Compound & Space group & experiment & Theory & Result \\
\hline
YTaS4 & C2/c, monoclinic & - & r²SCAN+rVV10 & computed minimum vertical gap between the valence and conduction bands 1.82 eV; computed SOC-corrected band gap 1.78 eV \\
Ag2CdSiSeS3 & Cm, monoclinic & - & r²SCAN shifted to the HSE06 gap & static index of refraction (electronic only) 2.43; clamped-ion dielectric permittivity ε(∞) 5.89; RI at 589 nm 2.65; birefringence in the long-wavelength limit 0.068; birefringence Δn at 589 nm 0.092; threshold energy for direct absorption of 1 per micrometer 2.11 eV \\
TbDy(PO4)2 & I-4m2, tetragonal & - & r2SCAN & V/N 12.0 A^3/atom \\
clinoatacamite copper oxychloride & - & - & r²SCAN+U & EFG tensor eigenvalue V_zz for Cl 2.55 ×10²¹ V/m²; EFG asymmetry parameter η at the Cl site 0.54; Cl quadrupolar coupling constant C_Q (absolute value) 5.04 MHz; maximum chlorine nuclear quadrupole resonance (NQR) frequency 2.64 MHz \\
Li2BaAl2Ge2 & R-3m, rhombohedral & - & r2SCAN & wavelength of the reflectance dip 460 nm; dip reflectivity R_dip 49 % \\
ScZr2Ru3 & P4/mmm, tetragonal & - & r2SCAN & EFG tensor eigenvalue V_zz for Sc -0.04 ×10²¹ V/m² \\
RhPt6Ag & P4/mmm & - & r2SCAN & V/N 15.3 A^3/atom \\
LaCuIn4 & Cmcm, orthorhombic & - & r2SCAN & EFG tensor eigenvalue V_zz for La 4.11 ×10²¹ V/m²; EFG asymmetry parameter η at the La site 0.79; La quadrupolar coupling constant C_Q (absolute value) 20.5 MHz; maximum lanthanum nuclear quadrupole resonance (NQR) frequency 4.09 MHz; EFG tensor eigenvalue V_zz for Cu -0.57 ×10²¹ V/m²; EFG asymmetry parameter η at the Cu site 0.79 \\
Ti3CSe3 & P2_1/m, monoclinic & - & r2SCAN & elastic stiffness C11 142 GPa; elastic stiffness C12 36.4 GPa; elastic stiffness C13 26.9 GPa; elastic stiffness C22 203 GPa; elastic stiffness C23 24.0 GPa; elastic stiffness C33 92.4 GPa \\
CaYIn2 & Fm-3m & - & r2SCAN & formation energy per atom -0.58 eV per atom \\
BaWF7 & P2_1/c, monoclinic & - & r²SCAN+U & average Bader charge of Ba 1.75 e; average Bader charge of W 3.19 e; average Bader charge of F -0.71 e \\
V4Cr2Zn3C3 & C2/c, monoclinic & - & r2SCAN & largest local spin moment inside an integration sphere 1.94 μ_B; min E(other magnetic orders) − min E(altermagnetic orders) -126 meV per magnetic atom \\
C10H11FINO2 & P-1 & - & r²SCAN+rVV10 & band gap pressure coefficient -112 meV/GPa; computed hydrostatic deformation potential of the gap (dE_g/dlnV) 1.25 eV; computed hydrostatic deformation potential of the lowest direct gap (dE/d ln V) 1.42 eV; modulus of hydrostatic compression 11.2 GPa \\
Ca2Ag4ZnAl3 & P-4m2, tetragonal & - & r2SCAN & Ca 3d PDOS at E_F (states/eV/Ca atom) 0.59; Ag 4d PDOS at E_F (states/eV/Ag atom) 0.072; Zn 3d PDOS at E_F (states/eV/Zn atom) 0.008; Al 3p PDOS at E_F (states/eV/Al atom) 0.80 \\
ordered Hf0.5Zr0.5Ni2Al & P-6m2, hexagonal & - & r2SCAN & n(Al 3p) per atom summed over filled states 2.5; centre of gravity of the occupied Al 3p states with respect to the Fermi energy -3.01 eV \\
C10H14F3NO3S & P21 & - & r²SCAN+rVV10 & mean C Bader volume 8.1 Å³; mean H Bader volume 6.3 Å³; mean O Bader volume 16.5 Å³; mean N Bader volume 12.6 Å³; mean S Bader volume 14.2 Å³; mean F Bader volume 15.9 Å³ \\
Ba5Rh3 & P63/mcm & - & r2SCAN & formation energy per atom -0.16 eV per atom \\
Tb5Sb3 & P6_3/mcm, hexagonal & - & r²SCAN+rVV10 & free-carrier plasma frequency 2.53 eV; rms electron group velocity at E_F 3.12 ×10⁵ m/s; bulk resistivity × electron mean free path 26.3 ×10⁻¹⁶ Ω m²; minimum plasma energy ħω_p 2.14 eV; maximum Drude plasma frequency 3.18 eV; ρ_0λ along the best axis 18.0 ×10⁻¹⁶ Ω m² \\
Hg3MnS2F6 & P-3m1, trigonal & - & r²SCAN+U+rVV10 & magnetization 0.16 T \\
antimony arsenide (SbAs) & R3m, rhombohedral & - & r²SCAN+rVV10 & K_0 44 GPa \\
Rb2Re3Se6 & C2/c, monoclinic & - & r²SCAN+rVV10 shifted to the HSE06 gap & computed onset–gap separation (E_onset − E_gap) 0.28 eV; threshold energy for direct absorption of 10 per micrometer 2.65 eV; absorption coefficient at 589 nm from direct transitions 0.89 per μm; ideal solar conversion efficiency of a 0.5 micron thick PV cell without phonon-assisted absorption 19.5 % \\
wurtzite GaAs & P63mc & GaAs (F-43m): Young's modulus 119 GPa (single crystal), Poisson's ratio 0.24, density 5.31 g/cm³ (crystalline); GaAs (phase not stated): shear modulus 46.6 GPa (isotropic average); GaAs (zincblende, F-43m): bulk modulus 77 GPa & r2SCAN & modulus of rigidity 47.1 GPa; elastic modulus 116 GPa; negative ratio of transverse to axial strain 0.23; ρ_calc 5.28 g/cm³; modulus of hydrostatic compression 72.1 GPa; universal elastic anisotropy index 0.21 \\
Ti4FeIr3 & I4/mmm, tetragonal & - & r2SCAN & largest local spin moment inside an integration sphere 2.31 μ_B \\
CoTh2Br2 & C2/m, monoclinic & - & r²SCAN+rVV10 & real permittivity ε′ at 633 nm 9.8; Im(ε) at 633 nm 5.0 \\